First-principles data

The reaction AlEt3 → AlEt2* + Et* (AlEt3 = triethylaluminium) at a full inhibitor layer of aniline (bound by aniline → C6H6N* + ½ H2; 2.7 per nm²) on bare W(110) (1.48 nm² cell, gas at 10 Pa) was studied in transition-state theory on r2SCAN+rVV10 (remark: not checked against measurements; an unconfirmed saddle; with estimated vibrations), where its log10 of the forward prefactor in s⁻¹ at 250 °C, with the adsorbed state as the initial state equals 13.0 and its log k (base 10, k in s⁻¹) for the surface reaction from the adsorbed state at 250 °C equals -9.9.
Within transition-state theory on r2SCAN+rVV10, the reaction [C6H6N]* + HfCp2Me2 → Me* + [C6H6N]Hf(C5H5)2Me* (HfCp2Me2 = bis(cyclopentadienyl)dimethylhafnium) at a full inhibitor layer of aniline (bound by aniline → C6H6N* + ½ H2; 1.9 per nm²) on clean Ru(0001) surface (cell footprint 1.57 nm², gas pressure set to 10 Pa) (remark: not checked against measurements; from a constrained structure, not a true saddle; with estimated vibrations) is found to have a log10 of the forward prefactor in s⁻¹ at 250 °C, with the adsorbed state as the initial state of 10.6 and a log k (base 10, k in s⁻¹) for the surface reaction from the adsorbed state at 250 °C of 10.4.
Within transition-state theory on r2SCAN+rVV10, the reaction Ru(chd)(CO)3 → Ru(chd)(CO)2* + CO* (Ru(chd)(CO)3 = tricarbonyl(1,3-cyclohexadiene)ruthenium) at a full inhibitor layer of butanethiol (bound by BuSH → C4H9S* + ½ H2; 6.1 per nm²), less one molecule per cell, on clean Cu(111) surface (cell footprint 1.48 nm², gas pressure set to 10 Pa) (remark: not checked against measurements; with estimated vibrations) is found to have a log10 of the forward prefactor in s⁻¹ at 250 °C, with the adsorbed state as the initial state of 12.5 and a log k (base 10, k in s⁻¹) for the surface reaction from the adsorbed state at 250 °C of -10.4.